Calculated properties

Ba2S3Se5Ta4 (No. 8) by DD-r2SCANH with spin-orbit coupling → calculated band gap 0.9 eV